Computed values

When an isolated slab with 7 metal-atom layers built from bulk P42/nmc Hf₀.₅Zr₀.₅O₂ in the (100) orientation (indexed on a 3.6 × 3.6 × 5.2 Å cell, Hf and Zr in alternate planes, bare) is calculated with r²SCAN+rVV10 (remark: not checked against measurements; it may have no barrier to the lower form; only metastable; the k-mesh can miss a band edge), the electron affinity χ (two-surface average) is 2.59 eV.